Calculated properties

Within M06-2X, Sr2AlNbO6 [Fm-3m, No. 225] is found to have a calculated lowest direct band-gap energy E_dir of 7.979 eV.